{"formula": "ScZrP2", "sg": "R-3m", "xc": "LAK", "calculated Eg [eV]": 0.00}